Computed values

r2SCAN + T-matrix and Boltzmann transport run on zinc-blende Ge₀.₅Si₀.₅ [No. 216], Pd-for-Ge substitution, ordered cell, neutral defect (remark: this method missed its lab check; rough, as its electronic state depends on the k-points; the real, disordered material conducts heat much less well; rough, as an atom is too loosely held to be harmonic) finished: κph (T = 300 K, n_def = 1 × 10¹⁷ cm⁻³) = 124 W/mK, lattice thermal conductivity κL (300 K, 1e18 defects/cm³) = 109 W/mK, κph (T = 300 K, n_def = 1 × 10¹⁹ cm⁻³) = 66.8 W/mK, kph (300 K, defect conc. 1e20 cm⁻³) = 21.5 W/mK
PBEsol (partly with r2SCAN force constants) + T-matrix and Boltzmann transport run on ZnInGaO4 [R3m], N on O's site, ordered model, (3 Ga + 1 Zn)-coordinated O site, charge -1, no free-carrier scattering, 1e20 defects/cm³, averaged over directions (remark: the same calculation in r2SCAN missed its lab check on dopants that give free carriers; the defect's scattering is probably a little low; the real, disordered material conducts heat much less well) finished: κ_lat at 300 K with boundary scattering (L = 20 nm) = 5.29 W/mK, κ_lat at 300 K with boundary scattering (L = 100 nm) = 9.43 W/mK, κ_lat at 300 K with boundary scattering (L = 1000 nm) = 16.0 W/mK
HSE06 (partly with r2SCAN force constants) + T-matrix and Boltzmann transport run on wurtzite AlN [No. 186], La-for-Al substitution, neutral defects at 1e20 cm⁻³ (remark: the same calculation in r2SCAN missed its lab check; from a small supercell, whose images affect the defect strongly) finished: κ_lat perpendicular to c at 300 K = 105 W/mK, κL ∥ c at 300 K = 110 W/mK
HSE06 (partly with r2SCAN force constants) + T-matrix and Boltzmann transport run on 4H-SiC [No. 186], Pt-for-Si substitution, hexagonal Si position in the 4H lattice, charge q = -1, 3 unpaired e⁻, free-carrier scattering omitted, defects at 1E20/cm3, directional avg. (remark: the same calculation in r2SCAN missed its lab check on dopants that give free carriers; the defect's scattering is probably a little low; leaves out scattering by the defect's spin or reorientation; from a small supercell, whose images affect the defect strongly) finished: LTC at 300 K with the defect modelled solely by changes in interatomic force constants = 295 W/mK
HSE06 (partly with r2SCAN force constants) + T-matrix and Boltzmann transport run on corundum-type Ga₂O₃, N-for-O substitution, charge state -1, free-carrier scattering neglected, defect concentration 1 × 10²⁰ cm⁻³, directionally averaged (remark: the same calculation in r2SCAN missed its lab check on dopants that give free carriers; the defect's scattering is probably a little low) finished: κ_lat at 300 K with boundary scattering (L = 20 nm) = 5.56 W/mK, κ_lat at 300 K with boundary scattering (L = 100 nm) = 8.45 W/mK, κ_lat at 300 K with boundary scattering (L = 1000 nm) = 12.2 W/mK
r2SCAN + T-matrix and Boltzmann transport run on monoclinic ZrO₂ [No. 14], Ga-for-Zr substitution, charge state -1, free-carrier scattering neglected, defect concentration 1 × 10²⁰ cm⁻³, directionally averaged (remark: this method missed its lab check on dopants that give free carriers; the host's anharmonic force constants fit less well than usual) finished: κ_lat at 300 K with the defects modeled as pure mass disorder = 10.7 W/mK
PBEsol (partly with r2SCAN force constants) + T-matrix and Boltzmann transport run on cubic BAs [F-43m], Ni on B's site, charge -1, 2 unpaired electrons, no free-carrier scattering, 1e20 defects/cm³ (remark: the same calculation in r2SCAN missed its lab check on dopants that give free carriers; leaves out scattering by the defect's spin or reorientation; from a small supercell, whose images affect the defect strongly; sensitive to a small gap between the defect's levels) finished: κ_lat at 300 K with boundary scattering (L = 20 nm) = 16.7 W/mK, κ_lat at 300 K with boundary scattering (L = 100 nm) = 38.9 W/mK, κ_lat at 300 K with boundary scattering (L = 1000 nm) = 61.8 W/mK
PBEsol (partly with r2SCAN force constants) + T-matrix and Boltzmann transport run on diamond (C), substitutional Pt atom, q = -1, 2S = 3, no scattering by free electrons or holes (remark: the same calculation in r2SCAN missed its lab check on dopants that give free carriers; leaves out scattering by the defect's spin or reorientation; rough, as it's largely extrapolated to long waves; from a small supercell, whose images affect the defect strongly) finished: lattice thermal conductivity κL (300 K, 1e21 defects/cm³) = 84.6 W/mK
r2SCAN + T-matrix and Boltzmann transport run on diamond-cubic Ge [Fd-3m], H on Ge's site, charge -3, H relaxed off the site, like an interstitial beside a vacancy, no free-carrier scattering, 1e20 defects/cm³ (remark: this method missed its lab check on dopants that give free carriers; rough, as its electronic state depends on the k-points; rough, as an atom is too loosely held to be harmonic; sensitive to a small gap between the defect's levels) finished: κ_lat at 300 K with boundary scattering (L = 20 nm) = 5.35 W/mK, κ_lat at 300 K with boundary scattering (L = 100 nm) = 8.39 W/mK, κ_lat at 300 K with boundary scattering (L = 1000 nm) = 11.8 W/mK
r2SCAN + T-matrix and Boltzmann transport run on monoclinic HfO₂ [No. 14], Be-for-Hf substitution, 1E20 defects/cm3 of charge -2, Be shifted off its lattice site (interstitial-like, adjacent vacancy), no phonon scattering by carriers, direction-averaged (remark: this method missed its lab check on dopants that give free carriers; the defect's scattering is probably a little low; the host's anharmonic force constants fit less well than usual) finished: LTC at 300 K with the defect modelled solely by changes in interatomic force constants = 9.00 W/mK
r2SCAN + T-matrix and Boltzmann transport run on zinc-blende AlAs, Ru-for-Al substitution, charge state +1, free-carrier scattering neglected, defect concentration 1 × 10²⁰ cm⁻³ (remark: this method missed its lab check on dopants that give free carriers; the defect's scattering is probably a little low) finished: κ_lat at 300 K with boundary scattering (L = 20 nm) = 7.56 W/mK, κ_lat at 300 K with boundary scattering (L = 100 nm) = 16.7 W/mK, κ_lat at 300 K with boundary scattering (L = 1000 nm) = 30.6 W/mK
HSE06 (partly with r2SCAN force constants) + T-matrix and Boltzmann transport run on cubic MgO [No. 225], B-for-O substitution, charge state +3, off-site B (interstitial–vacancy-like), free-carrier scattering neglected, defect concentration 1×10²⁰ cm⁻³ (remark: the same calculation in r2SCAN missed its lab check on dopants that give free carriers) finished: κ_lat at 300 K with the defects modeled as pure mass disorder = 54.5 W/mK